Calculations on TlBiGeTe3 (space group P-3m1) with r2SCAN+rVV10 yield a formation energy per atom of -0.18 eV atom⁻¹.